Computed values

* strained Ga2In2As3Sb with ε = −1%: golden rule with model ε(q) on k·p from HSE with spin-orbit coupling, exact exchange interpolated by composition log₁₀ Cn (direct Auger) -27.07 cm⁶/s, log10 of the direct hole Auger coefficient Cp -26.70 cm⁶/s
* strained In4As3P with ε = +0.4%: VASP (HSE06, coarse mesh) log₁₀ Cn (direct Auger) -28.44 cm⁶/s, log10 of the direct hole Auger coefficient Cp -27.83 cm⁶/s, height of the lowest side valley (X or L) 1.07 eV
* GaSb at +1.25% strain: VASP (mBJ) log₁₀ Cn (direct Auger) -28.70 cm⁶/s, log10 of the direct hole Auger coefficient Cp -28.65 cm⁶/s, height of the lowest side valley (X or L) 0.224 eV
* strained Ga2AsSb with ε = −2%: VASP (mBJ) log₁₀ Cn (direct Auger) -32.08 cm⁶/s, log10 of the direct hole Auger coefficient Cp -28.99 cm⁶/s, height of the lowest side valley (X or L) -0.00106 eV
* strained In2AsP with ε = −1%: golden rule with model ε(q) on k·p from HSE with spin-orbit coupling, exact exchange interpolated by composition log₁₀ Cn (direct Auger) -30.03 cm⁶/s
* Ga2In2As3P at +0.1% strain: VASP (mBJ) log₁₀ Cn (direct Auger) -29.07 cm⁶/s, height of the lowest side valley (X or L) 0.405 eV